DFT results

Task: estimate the TASK on r²SCAN+rVV10 geometries result for 2H-phase WSe2 (P63/mmc) with 1.56% Br-for-Se substitution (dopant concentration 5.0×10²⁰ cm⁻³) (layered bulk, periodic dopants (q = 0), undoped r2SCAN+rVV10 cell, w/o SOC) (remark: not checked against measurements; its carriers are neither clearly free nor bound; the conduction band edge is ill-defined).
Answer: doping-induced shift of the lowest majority-spin CBM sublevel -0.175 eV, spectral weight of the lowest CBM-derived majority-spin level 28 %, doping-induced shift of the second-lowest majority-spin CBM sublevel -0.061 eV, spectral weight of the second-lowest CBM-derived level (majority spin) 49 %, doping-induced shift of the third-lowest level into which the conduction band edge splits, majority spin 0.067 eV and spectral weight of level 3 (third-lowest in energy) of the split conduction band edge, majority spin 8 %

Q: What does LAK on r²SCAN geometries give for MgZnO2 (Pmc21) with Ge on 12.5% of the Zn sites (2.6×10²¹ cm⁻³) (ordered alloy, periodic array of neutral dopants, at the undoped r2SCAN lattice, site symmetry m, no spin-orbit coupling) (remark: not checked against measurements; the host is distorted throughout the cell; another form is close in energy, and other methods may prefer it; the conduction band edge is ill-defined)?
A: The ΔEC on doping, lowest sublevel of the split edge is -1.760 eV, the spectral weight of the lowest level of the split conduction band edge is 37 %, the doping-induced energy shift of the second level from the bottom of the split CB edge manifold is 0.894 eV and the CB-edge spectral weight in the 2nd-lowest split level is 55 %.

Q: What does r²SCAN give for MgZnO2, Pmc2₁ phase, with 12.5% of Zn replaced by Hf (2.6 × 10^21 cm^-3) (long-range-ordered alloy, regularly spaced neutral dopants, constrained to the pristine r2SCAN cell, no SO coupling) (remark: not checked against measurements; the host is distorted throughout the cell; the conduction band edge is ill-defined)?
A: The ΔEC on doping, lowest sublevel of the split edge is -0.871 eV, the spectral weight of the lowest level of the split conduction band edge is 55 %, the doping-induced energy shift of the second level from the bottom of the split CB edge manifold is 1.414 eV and the CB-edge spectral weight in the 2nd-lowest split level is 35 %.

Q: What does TASK on r²SCAN geometries give for ZnTe (F-43m) with In on 3.12% of the Zn sites (5.6×10²⁰ cm⁻³) (periodic array of neutral dopants, at the undoped r2SCAN+rVV10 lattice, no spin-orbit coupling) (remark: not checked against measurements; the conduction band edge is ill-defined)?
A: The doping-induced energy shift of the lowest sublevel of the split minority-spin conduction band minimum is -0.331 eV, the spectral weight of the lowest component of the split conduction band minimum in the minority-spin channel is 22 %, the doping-induced conduction-band-edge shift ΔEc for the second-lowest split component (minority spin) is 0.006 eV and the CBM spectral weight in the second lowest of its split levels (minority spin) is 75 %.